Calculated properties

With r2SCAN-D4/SMD//B3LYP-D4, we obtain for the aqueous InCl$_{2}$(H$_{2}$O)-NHIn(OH)$_{2}$(H$_{2}$O) + H$_{3}$PO$_{4}$ reaction (In–N cleavage, InN cluster model) (3 further explicit waters, etchant at 1 mol/L, a path on which the metal first binds the new group) (remark: this method missed its lab check; includes the metal's uptake of water; the metal may hold too few waters; forms with a further bridge, which can be much lower, were left out) a ΔG(separated reactants → reactant complex) at 25 °C of -67.7 kJ/mol, a G(TS1) − G(separated reactants) for In–O formation at 25 °C of -63.6 kJ/mol, a Gibbs energy change at 25 °C from the separated reactants to the first intermediate (bond uncleaved, metal bearing a new group other than water) of -89.9 kJ/mol, a G$_{rel}$(TS2) at 25 °C (In–O bond making, isolated reactants = 0) of -80.9 kJ/mol, a ΔG(IM2) relative to isolated reactants (bond unbroken, new metal-bound group other than H₂O, T = 25 °C) of -81.7 kJ/mol and a Gibbs energy of the third transition state relative to the separated reactants (In-N breaks, In-O breaks and H transfer, 25 °C) of -21.0 kJ/mol. With ωB97M-V/SMD//B3LYP-D4, we obtain for neutral Sc–O bond hydrolysis in ScCl$_{2}$(H$_{2}$O)–OSc(OH)$_{2}$(H$_{2}$O) (Sc$_{2}$O$_{3}$ cluster model) in water (3 further explicit waters, in pure water, hydrolysis) (remark: this method missed its lab check; includes the metal's uptake of water; the metal may hold too few waters; forms with a further bridge, which can be much lower, were left out) a ΔG(separated reactants → reactant complex) at 25 °C of -115.1 kJ/mol, a Gibbs energy of activation Δ‡G from separated reactants (scandium–oxygen bond cleavage, T = 25 °C) of -54.7 kJ/mol and a relative free energy of the product complex (PC) at 25 °C, with the sum of the isolated reactants set to zero of -73.9 kJ/mol. With r2SCAN-D4/SMD//B3LYP-D4, we obtain for the aqueous Cd(OH)(H$_{2}$O)$_{2}$-SeH + H$_{3}$PO$_{4}$ reaction (Cd–Se cleavage, CdSe cluster model) (3 further explicit waters, etchant at 1 mol/L, direct path with no adduct) (remark: this method missed its lab check; includes the metal's uptake of water; the metal may hold too few waters) a ΔG(separated reactants → reactant complex) at 25 °C of -64.8 kJ/mol, a Gibbs energy of the transition state relative to the separated reactants (2 Cd-O bonds form and Cd-Se breaks, 25 °C) of -16.0 kJ/mol and a relative free energy of the product complex (PC) at 25 °C, with the sum of the isolated reactants set to zero of -25.2 kJ/mol. With PBE0-D3(BJ)/SMD//B3LYP-D4, we obtain for aqueous-phase scission of the silicon–oxygen bond in Si(OH)$_{3}$-OSi(OH)$_{2}$F (a molecular model for SiO$_{2}$) by the OH⁻ ion (3 further explicit waters, etchant at 1 mol/L, associative path) (remark: this method missed its lab check) a ΔG(separated reactants → reactant complex) at 25 °C of -48.3 kJ/mol, a ΔG‡(TS1) relative to separated reactants (Si–O formation + 2 H transfers, 25 °C) of 19.5 kJ/mol, a relative Gibbs energy of the intermediate adduct (25 °C, separated reactants taken as zero) of -4.3 kJ/mol, a G(TS2) − G(separated reactants) for the Si–O bond-breaking step at 25 °C of 13.9 kJ/mol and a relative free energy of the product complex (PC) at 25 °C, with the sum of the isolated reactants set to zero of -30.9 kJ/mol. With ωB97M-V/SMD//B3LYP-D4, we obtain for the aqueous oxidation of the Si-H bond of SiH(CH3)2-H (a cluster model of hydrogen-rich SiC or SiCO) by HO2⁻ (3 further explicit waters, etchant at 1 mol/L, one-step oxidation) (remark: this method missed its lab check) a ΔG(separated reactants → reactant complex) at 25 °C of 17.4 kJ/mol, a transition-state Gibbs free energy relative to separated reactants, Si-O and H-O formation, Si-H and O-O cleavage and H transfer at 25 °C of 90.6 kJ/mol and a relative free energy of the product complex (PC) at 25 °C, with the sum of the isolated reactants set to zero of -425.8 kJ/mol. With LC-ωPBE-D3(BJ)/SMD//B3LYP-D4, we obtain for the aqueous reaction Si(NH$_{2}$)$_{3}$-NH$_{2}$ + HF$_{2}$⁻ (Si–N scission, SiN_x cluster model) (4 further explicit waters, etchant at 1 mol/L, associative path) (remark: this method missed its lab check) a ΔG(separated reactants → reactant complex) at 25 °C of 3.9 kJ/mol, a G(TS1) − G(separated reactants) for Si–F formation at 25 °C of 29.4 kJ/mol, a relative Gibbs energy of the intermediate adduct (25 °C, separated reactants taken as zero) of -26.7 kJ/mol, a G(TS2) − G(separated reactants) for the Si–N bond-breaking step at 25 °C of 4.3 kJ/mol and a relative free energy of the product complex (PC) at 25 °C, with the sum of the isolated reactants set to zero of -74.2 kJ/mol. Calculations on aqueous-phase scission of the molybdenum–oxygen bond in MoO$_{2}$(OH)-OMoO$_{2}$OH (a molecular model for MoO$_{3}$) by the HF$_{2}$⁻ ion (1 further explicit water, etchant at 1 mol/L, a path on which the metal first binds the new group) with r2SCAN-D4/SMD//B3LYP-D4 (remark: this method missed its lab check; includes the metal's uptake of water; the metal may hold too few waters; with so few waters the separated reactants lie too high, so the etchant seems too reactive; forms with a further bridge, which can be much lower, were left out) yield a ΔG(separated reactants → reactant complex) at 25 °C of -27.7 kJ/mol, a Gibbs free energy of the first transition state (Mo-F bond formation and H transfer) relative to the separated reactants at 25 °C of -14.4 kJ/mol, a Gibbs energy change at 25 °C from the separated reactants to the first intermediate (bond uncleaved, metal bearing a new group other than water) of -47.5 kJ/mol, a relative Gibbs energy of TS2 (Mo-F formation and H transfer, 25 °C, separated reactants = 0) of -41.2 kJ/mol, a ΔG(IM2) relative to isolated reactants (bond unbroken, new metal-bound group other than H₂O, T = 25 °C) of -57.5 kJ/mol and a relative Gibbs energy of TS3 (Mo-O scission and H transfer, 25 °C, separated reactants = 0) of -34.1 kJ/mol. Calculations on the rupture of the Si–Si bond in Si(SiH$_{3}$)$_{2}$(OH)-SiH$_{3}$ (a cluster representing silicon) by hydrolysis in aqueous medium with NH$_{3}$ as promoter (3 further explicit waters, etchant at 1 mol/L, direct path with no adduct) with LC-ωPBE-D3(BJ)/SMD//B3LYP-D4 (remark: this method missed its lab check) yield a ΔG(separated reactants → reactant complex) at 25 °C of 16.5 kJ/mol, a G(TS1) − G(separated reactants) for Si–O formation, Si–Si cleavage and H transfer at 25 °C of 68.7 kJ/mol, a free energy at 25 °C of the bond-cleaved intermediate with a new group on the centre, relative to the isolated reactants of 56.5 kJ/mol, a relative free energy of the second transition structure (H transfer) at 25 °C, with the sum of the isolated reactants set to zero of 53.9 kJ/mol and a relative free energy of the product complex (PC) at 25 °C, with the sum of the isolated reactants set to zero of -67.3 kJ/mol. Calculations on the aqueous-phase scission of the Si-C linkage by H$_{3}$PO$_{4}$ in the Si(OSiH$_{3}$)(OH)$_{2}$-CH$_{3}$ cluster representing a low-κ SiCOH dielectric (3 further explicit waters, etchant at 1 mol/L, direct path with no adduct) with r2SCAN-D4/SMD//B3LYP-D4 (remark: this method missed its lab check) yield a ΔG(separated reactants → reactant complex) at 25 °C of 6.1 kJ/mol, a ΔG‡ relative to separated reactants for Si-O bond formation, Si-C bond breaking and 3 H transfers, 25 °C of 164.6 kJ/mol and a relative free energy of the product complex (PC) at 25 °C, with the sum of the isolated reactants set to zero of -83.3 kJ/mol. Calculations on neutral Si–O bond hydrolysis in Si(OH)$_{2}$F–OSiH$_{3}$ (SiO$_{2}$ cluster model) in water (2 further explicit waters, in pure water, associative path) with r2SCAN-D4/SMD//B3LYP-D4 (remark: this method missed its lab check) yield a ΔG(separated reactants → reactant complex) at 25 °C of 2.5 kJ/mol, a G(TS1) − G(separated reactants) for Si–O formation at 25 °C of 34.9 kJ/mol, a Gibbs energy change from the separated reactants to the first intermediate (adduct) at 25 °C of 29.0 kJ/mol, a G(INT2, adduct) − G(separated reactants) at 25 °C of 49.0 kJ/mol, a G$_{rel}$ of the 3rd intermediate (adduct, T = 25 °C, zero at isolated reactants) of 43.2 kJ/mol and a ΔG$_{TS4}$ relative to the sum of the isolated reactants (Si-O scission, T = 25 °C) of 46.0 kJ/mol. Calculations on aqueous Si-O hydrolysis of low-k OSG (cluster model Si(CH$_{3}$)$_{3}$-OH) (3 further explicit waters, in pure water, direct path with no adduct) with LC-ωPBE-D3(BJ)/SMD//B3LYP-D4 (remark: this method missed its lab check) yield a ΔG(separated reactants → reactant complex) at 25 °C of 16.6 kJ/mol, a Gibbs free energy of the transition state (Si–O formation, Si–O cleavage and 4 H transfers) relative to the separated reactants at 25 °C of 156.1 kJ/mol and a relative free energy of the product complex (PC) at 25 °C, with the sum of the isolated reactants set to zero of 15.0 kJ/mol. Calculations on the Zr–N bond-breaking reaction of ZrF$_{3}$-NH$_{2}$ (a cluster representing an oxidized zirconium nitride surface) with F⁻ in water (3 further explicit waters, etchant at 1 mol/L, a path on which the metal first binds the new group) with LC-ωPBE-D3(BJ)/SMD//B3LYP-D4 (remark: this method missed its lab check; includes the metal's uptake of water; the metal may hold too few waters) yield a ΔG(separated reactants → reactant complex) at 25 °C of -127.5 kJ/mol, a G(TS1) − G(separated reactants) for Zr–F formation at 25 °C of -98.2 kJ/mol, a free energy at 25 °C of the intermediate with the bond unbroken and a new non-aqua ligand on the metal centre, relative to the isolated reactants of -167.2 kJ/mol, a G(TS2) − G(separated reactants) for the Zr–N bond-breaking step at 25 °C of -113.4 kJ/mol and a relative free energy of the product complex (PC) at 25 °C, with the sum of the isolated reactants set to zero of -160.1 kJ/mol. Calculations on the Si–Si bond-breaking reaction of NH$_{4}$⁺/F⁻ with Si(SiH$_{3}$)$_{3}$-SiH$_{3}$, a cluster model for silicon, in water (3 further explicit waters, etchant at 1 mol/L, its parts already together, direct path with no adduct) with ωB97M-V/SMD//B3LYP-D4 (remark: this method missed its lab check) yield a ΔG(separated reactants → reactant complex) at 25 °C of 31.4 kJ/mol, a free energy at 25 °C of the bond-cleaved intermediate with a new group on the centre, relative to the isolated reactants of 114.7 kJ/mol, a relative free energy of the second transition structure (H transfer) at 25 °C, with the sum of the isolated reactants set to zero of 131.2 kJ/mol and a relative free energy of the product complex (PC) at 25 °C, with the sum of the isolated reactants set to zero of 4.8 kJ/mol. With PBE0-D3(BJ)/SMD//B3LYP-D4, we obtain for the aqueous cleavage of the Si-N bond of Si(OPO(OH)2)(OH)2-NHSiH3 (a cluster model of nitride in phosphoric acid) by water (helped by NH3) (3 further explicit waters, etchant at 1 mol/L, associative path) (remark: this method missed its lab check) a ΔG(separated reactants → reactant complex) at 25 °C of -67.1 kJ/mol, a Gibbs free energy of the first transition state (Si-O bond formation and H transfer) relative to the separated reactants at 25 °C of -10.1 kJ/mol, a relative Gibbs energy of the intermediate adduct (25 °C, separated reactants taken as zero) of -50.1 kJ/mol, a G(TS2) − G(separated reactants) for the Si–N bond-breaking step at 25 °C of -43.6 kJ/mol and a relative free energy of the product complex (PC) at 25 °C, with the sum of the isolated reactants set to zero of -94.4 kJ/mol. With ωB97M-V/C-PCM//B3LYP-D4, we obtain for the aqueous cleavage of the Si-O bond of SiF3-OAl(OH)3⁻ (a cluster model of a silicate of Al) by OH⁻ (3 further explicit waters, etchant at 1 mol/L, associative path) (remark: this method missed its lab check; continuum solvation is poor at so high a charge; includes the metal's uptake of water; the metal may hold too few waters; forms with a further bridge, which can be much lower, were left out) a ΔG(separated reactants → reactant complex) at 25 °C of 17.5 kJ/mol, a Gibbs energy change from the separated reactants to the first intermediate (adduct) at 25 °C of 34.5 kJ/mol, a G(INT2, adduct) − G(separated reactants) at 25 °C of -44.9 kJ/mol, a free energy of the third transition state (2 hydrogen transfers) relative to the isolated reactants at 25 °C of 19.0 kJ/mol, a G$_{rel}$ of the 3rd intermediate (adduct, T = 25 °C, zero at isolated reactants) of -0.6 kJ/mol and a Gibbs free energy of TS4 (Si–O bond formation) relative to the separated reactants at 25 °C of 21.4 kJ/mol. Calculations on the aqueous cleavage of the Si-Cl bond of Si(SiH3)3-Cl (a cluster model of silicon after a halogen's etch) by HF2⁻ (1 further explicit water, etchant at 1 mol/L, associative path) with DLPNO-CCSD(T)/CBS//B3LYP-D4 plus ωB97M-V/SMD solvation (remark: this method missed its lab check; with so few waters the separated reactants lie too high, so the etchant seems too reactive) yield a ΔG(separated reactants → reactant complex) at 25 °C of 21.7 kJ/mol, a G(TS1) − G(separated reactants) for Si–F formation at 25 °C of 22.7 kJ/mol, a relative Gibbs energy of the intermediate adduct (25 °C, separated reactants taken as zero) of -7.3 kJ/mol and a relative free energy of the product complex (PC) at 25 °C, with the sum of the isolated reactants set to zero of -17.2 kJ/mol. With r2SCAN-D4/SMD//B3LYP-D4, we obtain for aqueous H$_{2}$O$_{2}$ oxidation, with HCl participating, of the Si–Ge bond in a cluster mimicking SiGe (Si(GeH$_{3}$)$_{2}$(OH)-GeH$_{3}$) (3 further explicit waters, etchant at 1 mol/L, its parts already together, multistep oxidation) (remark: this method missed its lab check) a ΔG(separated reactants → reactant complex) at 25 °C of 16.8 kJ/mol, a relative Gibbs energy of the intermediate adduct (25 °C, separated reactants taken as zero) of 56.5 kJ/mol and a relative free energy of the product complex (PC) at 25 °C, with the sum of the isolated reactants set to zero of -438.5 kJ/mol. With LC-ωPBE-D3(BJ)/SMD//B3LYP-D4, we obtain for the aqueous cleavage of the Mo-O bond of MoO2(OH)-OMoO2OH (a cluster model of MoO3) by oxalic acid (3 further explicit waters, etchant at 1 mol/L, a path on which the metal first binds the new group) (remark: this method missed its lab check; includes the metal's uptake of water; the metal may hold too few waters; forms with a further bridge, which can be much lower, were left out) a ΔG(separated reactants → reactant complex) at 25 °C of 12.3 kJ/mol, a G(TS1) − G(separated reactants) for Mo–O formation at 25 °C of 25.9 kJ/mol, a Gibbs energy change at 25 °C from the separated reactants to the first intermediate (bond uncleaved, metal bearing a new group other than water) of -13.3 kJ/mol, a ΔG(IM2) relative to isolated reactants (bond unbroken, new metal-bound group other than H₂O, T = 25 °C) of -26.4 kJ/mol, a ΔG(TS3, Mo–O cleavage) vs. separated reactants at 25 °C of 6.5 kJ/mol and a relative free energy of the product complex (PC) at 25 °C, with the sum of the isolated reactants set to zero of -9.8 kJ/mol. Calculations on the aqueous cleavage of the Si-N bond of Si(OPO(OH)2)(OH)2-NHSiH3 (a cluster model of nitride in phosphoric acid) by HF with HCl (3 further explicit waters, etchant at 1 mol/L, its parts already together, associative path) with PBE0-D3(BJ)/SMD//B3LYP-D4 (remark: this method missed its lab check) yield a ΔG(separated reactants → reactant complex) at 25 °C of -26.5 kJ/mol, a Gibbs free energy of the first transition state (Si-F bond formation and H transfer) relative to the separated reactants at 25 °C of -11.1 kJ/mol, a relative Gibbs energy of the intermediate adduct (25 °C, separated reactants taken as zero) of -59.3 kJ/mol, a G(TS2) − G(separated reactants) for the Si–N bond-breaking step at 25 °C of -37.0 kJ/mol and a relative free energy of the product complex (PC) at 25 °C, with the sum of the isolated reactants set to zero of -89.3 kJ/mol. Calculations on the aqueous oxidation of the Si-H bond of Si(SiH3)2(OH)-H (a cluster model of silicon) by H2O2 with F⁻ (3 further explicit waters, etchant at 1 mol/L, its parts already together, multistep oxidation) with r2SCAN-D4/SMD//B3LYP-D4 (remark: this method missed its lab check) yield a ΔG(separated reactants → reactant complex) at 25 °C of 9.2 kJ/mol, a relative Gibbs energy of the intermediate adduct (25 °C, separated reactants taken as zero) of 43.7 kJ/mol, a G(TS2) − G(separated reactants) for H–O bond making, Si–H and O–O bond breaking and H transfer at 25 °C of 48.4 kJ/mol and a relative free energy of the product complex (PC) at 25 °C, with the sum of the isolated reactants set to zero of -424.7 kJ/mol. With ωB97M-V/C-PCM//B3LYP-D4, we obtain for borosilicate glass B-O scission by HF$_{2}$⁻ (aqueous, cluster model B(OH)$_{2}$-OSi(OH)$_{3}$) (6 further explicit waters, etchant at 1 mol/L, associative path) (remark: this method missed its lab check) a ΔG(separated reactants → reactant complex) at 25 °C of -1.1 kJ/mol, a G(TS1) − G(separated reactants) for B–F formation at 25 °C of 37.4 kJ/mol, a Gibbs energy change from the separated reactants to the first intermediate (adduct) at 25 °C of 8.7 kJ/mol, a G(INT2, adduct) − G(separated reactants) at 25 °C of 18.3 kJ/mol, a ΔG(TS3, B–O cleavage) vs. separated reactants at 25 °C of 27.7 kJ/mol and a relative free energy of the product complex (PC) at 25 °C, with the sum of the isolated reactants set to zero of 11.3 kJ/mol. With ωB97M-V/SMD//B3LYP-D4, we obtain for the Si(GeH$_{3}$)(SiH$_{3}$)$_{2}$-H + H$_{2}$O$_{2}$ reaction (aqueous Si-H oxidation, cluster model of SiGe) (3 further explicit waters, etchant at 1 mol/L, multistep oxidation) (remark: this method missed its lab check) a ΔG(separated reactants → reactant complex) at 25 °C of 30.6 kJ/mol, a relative Gibbs energy of the intermediate adduct (25 °C, separated reactants taken as zero) of 104.9 kJ/mol, a Gibbs free energy of TS2 (H–O bond formation, Si–H and O–O bond cleavage) relative to the separated reactants at 25 °C of 145.8 kJ/mol and a relative free energy of the product complex (PC) at 25 °C, with the sum of the isolated reactants set to zero of -377.8 kJ/mol. Calculations on Si-Si bond cleavage in Si(SiH$_{3}$)(OH)$_{2}$-SiH$_{3}$ (a cluster model of silicon) by HF$_{2}$⁻ in aqueous solution (2 further explicit waters, etchant at 1 mol/L, associative path) with PBE0-D3(BJ)/SMD//B3LYP-D4 (remark: this method missed its lab check) yield a ΔG(separated reactants → reactant complex) at 25 °C of 6.0 kJ/mol, a ΔG‡(TS1) relative to separated reactants (Si–F formation + 2 H transfers, 25 °C) of 49.3 kJ/mol, a Gibbs energy change from the separated reactants to the first intermediate (adduct) at 25 °C of 32.0 kJ/mol, a Gibbs free energy ΔG at 25 °C of the second transition state, in which the Si–Si bond breaks, referenced to infinitely separated reactants of 57.3 kJ/mol, a Gibbs free energy of the second intermediate (bond cleaved, new group on the central atom) relative to the separated reactants at 25 °C of 36.2 kJ/mol and a relative free energy of the product complex (PC) at 25 °C, with the sum of the isolated reactants set to zero of -92.4 kJ/mol. With r2SCAN-D4/SMD//B3LYP-D4, we obtain for the aqueous cleavage of the Si-Si bond of Si(OH)3-SiH2PH2 (a cluster model of phosphorus-doped silicon) by F⁻ (3 further explicit waters, etchant at 1 mol/L, associative path) (remark: this method missed its lab check) a ΔG(separated reactants → reactant complex) at 25 °C of 3.4 kJ/mol, a G(TS1) − G(separated reactants) for Si–F formation at 25 °C of 34.0 kJ/mol, a relative Gibbs energy of the intermediate adduct (25 °C, separated reactants taken as zero) of 27.4 kJ/mol, a free-energy change at 25 °C on going from the separated reactants to the second transition state (in which Si–Si breaks and H is transferred) of 45.2 kJ/mol and a relative free energy of the product complex (PC) at 25 °C, with the sum of the isolated reactants set to zero of -81.2 kJ/mol. Calculations on aqueous-phase B–O bond scission by H2O in the B(OH)$_{2}$–OSi(OH)$_{3}$ cluster model of borosilicate glass (1 further explicit water, in pure water, associative path) with r2SCAN-D4/SMD//B3LYP-D4 (remark: this method missed its lab check) yield a ΔG(separated reactants → reactant complex) at 25 °C of 6.6 kJ/mol, a G(TS1) − G(separated reactants) for B–O formation at 25 °C of 37.2 kJ/mol, a relative Gibbs energy of the intermediate adduct (25 °C, separated reactants taken as zero) of 34.0 kJ/mol, a ΔG(TS2, B–O cleavage + 2 H transfers) vs. separated reactants at 25 °C of 70.7 kJ/mol and a relative free energy of the product complex (PC) at 25 °C, with the sum of the isolated reactants set to zero of 10.3 kJ/mol. With LC-ωPBE-D3(BJ)/SMD//B3LYP-D4, we obtain for the reaction of the F⁻ ion with SiH(SiH$_{3}$)(OH)-H (a cluster model of Si) in water that breaks the Si-H bond (3 further explicit waters, etchant at 1 mol/L, associative path) (remark: this method missed its lab check) a ΔG(separated reactants → reactant complex) at 25 °C of 24.0 kJ/mol, a relative Gibbs energy of the intermediate adduct (25 °C, separated reactants taken as zero) of 37.8 kJ/mol, a Gibbs free energy of TS2 (Si–H cleavage and 2 H transfers) relative to the separated reactants at 25 °C of 92.0 kJ/mol and a relative free energy of the product complex (PC) at 25 °C, with the sum of the isolated reactants set to zero of -33.3 kJ/mol. Calculations on aqueous-phase scission of the silicon–germanium bond in SiH$_{2}$(GeH$_{3}$)-GeH$_{3}$ (a molecular model for SiGe) by the HF$_{2}$⁻ ion (no further explicit waters, etchant at 1 mol/L, associative path) with LC-ωPBE-D3(BJ)/SMD//B3LYP-D4 (remark: this method missed its lab check; with so few waters the separated reactants lie too high, so the etchant seems too reactive) yield a ΔG(separated reactants → reactant complex) at 25 °C of 26.8 kJ/mol, a G(TS1) − G(separated reactants) for Si–F formation at 25 °C of 82.4 kJ/mol, a Gibbs energy change from the separated reactants to the first intermediate (adduct) at 25 °C of 66.9 kJ/mol, a G(TS2) − G(separated reactants) for the Si–Ge bond-breaking step at 25 °C of 86.7 kJ/mol, a Gibbs free energy of the second intermediate (bond cleaved, new group on the central atom) relative to the separated reactants at 25 °C of 77.1 kJ/mol and a relative Gibbs energy of the third transition state (hydrogen transfer, 25 °C, separated reactants = 0) of 73.3 kJ/mol. Calculations on the cleavage of the Si–N bond of the silicon nitride cluster model SiF$_{3}$-NHSi(NH$_{2}$)$_{3}$ by HF in aqueous solution (3 further explicit waters, etchant at 1 mol/L, associative path) with LC-ωPBE-D3(BJ)/SMD//B3LYP-D4 (remark: this method missed its lab check) yield a ΔG(separated reactants → reactant complex) at 25 °C of -0.1 kJ/mol, a G(TS1) − G(separated reactants) for Si–F formation at 25 °C of 11.1 kJ/mol, a Gibbs energy change from the separated reactants to the first intermediate (adduct) at 25 °C of -54.0 kJ/mol, a G$_{rel}$(TS2) at 25 °C (Si–O bond making, isolated reactants = 0) of -21.9 kJ/mol, a G(INT2, adduct) − G(separated reactants) at 25 °C of -31.7 kJ/mol and a free energy of the third transition state (2 hydrogen transfers) relative to the isolated reactants at 25 °C of -9.9 kJ/mol. Calculations on the Si-O bond scission of the OSG cluster model Si(CH$_{3}$)$_{2}$(OH)-OSi(OH)$_{3}$ by aqueous HO$_{2}$⁻ (the HO$_{2}$⁻ O-O bond preserved) (3 further explicit waters, etchant at 1 mol/L, associative path) with PBE0-D3(BJ)/SMD//B3LYP-D4 (remark: this method missed its lab check) yield a ΔG(separated reactants → reactant complex) at 25 °C of -23.8 kJ/mol, a Gibbs free energy of the first transition state (Si-O bond formation and H transfer) relative to the separated reactants at 25 °C of 43.1 kJ/mol, a relative Gibbs energy of the intermediate adduct (25 °C, separated reactants taken as zero) of 30.1 kJ/mol, a G(TS2) − G(separated reactants) for the Si–O bond-breaking step at 25 °C of 49.5 kJ/mol and a relative free energy of the product complex (PC) at 25 °C, with the sum of the isolated reactants set to zero of -4.2 kJ/mol. Calculations on Si-N bond breaking by acid hydrolysis (H$_{3}$O⁺ in water, Si3N4 cluster model SiF$_{3}$-N(SiH$_{3}$)$_{2}$) (no further explicit waters, etchant at 1 mol/L, associative path) with DLPNO-CCSD(T)/CBS//B3LYP-D4 plus ωB97M-V/SMD solvation (remark: this method missed its lab check; with so few waters the separated reactants lie too high, so the etchant seems too reactive) yield a ΔG(separated reactants → reactant complex) at 25 °C of 32.3 kJ/mol, a G(TS1) − G(separated reactants) for Si–O formation at 25 °C of 52.7 kJ/mol, a relative Gibbs energy of the intermediate adduct (25 °C, separated reactants taken as zero) of 21.6 kJ/mol, a free-energy change from the separated reactants to the second transition state (Si–N bond scission accompanied by hydrogen transfer) at 25 °C of 96.0 kJ/mol and a relative free energy of the product complex (PC) at 25 °C, with the sum of the isolated reactants set to zero of -45.4 kJ/mol. Calculations on the oxidative attack of H$_{2}$O$_{2}$ on the Si–Ge bond of the SiF$_{3}$–Ge(SiH$_{3}$)$_{3}$ cluster model of SiGe in water (3 further explicit waters, etchant at 1 mol/L, multistep oxidation) with PBE0-D3(BJ)/SMD//B3LYP-D4 (remark: this method missed its lab check) yield a ΔG(separated reactants → reactant complex) at 25 °C of 34.7 kJ/mol, a Gibbs free energy of the first transition state (Si-O bond formation and H transfer) relative to the separated reactants at 25 °C of 30.6 kJ/mol, a relative Gibbs energy of the intermediate adduct (25 °C, separated reactants taken as zero) of 24.9 kJ/mol, a Gibbs free energy change from the free reactants to the second transition state (Ge–O bond forms as the Si–Ge and O–O bonds break and hydrogen is transferred) at 25 °C of 44.0 kJ/mol and a relative free energy of the product complex (PC) at 25 °C, with the sum of the isolated reactants set to zero of -409.4 kJ/mol. With r2SCAN-D4/SMD//B3LYP-D4, we obtain for the aqueous Ge(OGeH$_{3}$)$_{2}$(OH)-OGeH$_{3}$ + H$_{3}$PO$_{4}$ reaction (Ge–O cleavage, GeO$_{2}$ cluster model) (3 further explicit waters, etchant at 1 mol/L, associative path) (remark: this method missed its lab check) a ΔG(separated reactants → reactant complex) at 25 °C of -5.2 kJ/mol, a G(TS1) − G(separated reactants) for Ge–O formation at 25 °C of 17.8 kJ/mol, a Gibbs energy change from the separated reactants to the first intermediate (adduct) at 25 °C of 8.9 kJ/mol, a ΔG(separated reactants → TS2) at 25 °C with 2 H transfers in TS2 of 22.0 kJ/mol, a G(INT2, adduct) − G(separated reactants) at 25 °C of 11.0 kJ/mol and a ΔG(TS3, Ge–O cleavage) vs. separated reactants at 25 °C of 27.5 kJ/mol.